DFT results

At the EAM (force field) level, Ni<sub>3</sub>Pt<sub>3</sub>Fe<sub>2</sub> (P-4m2) shows an elastic constant C44 of 85.78 GPa, a Poisson's ratio (Hill average) of 0.375, a longitudinal speed of sound in a polycrystal of 4.226 km/s, a transverse speed of sound in a polycrystal of 1.888 km/s and an elastic Debye temperature of 275.6 K.

At the GFN1-xTB (tight binding) level, R8 Si (R-3) shows an elastic constant C44 of 45.81 GPa, a Poisson's ratio (Hill average) of 0.248, a Vickers hardness (empirical estimate) of 6.592 GPa, a longitudinal speed of sound in a polycrystal of 7.456 km/s, a transverse speed of sound in a polycrystal of 4.314 km/s and an elastic Debye temperature of 526.3 K. In experiments on Si (Fd-3m), the Poisson's ratio is 0.27 (single crystal, in (100) plane), the longitudinal speed of sound is 8430 m/s and the transverse speed of sound is 5.33 km/s. In experiments on Si (diamond, Fd-3m), the Knoop hardness is 1150 kgf/mm² (300 K) and the Debye temperature is 650 K.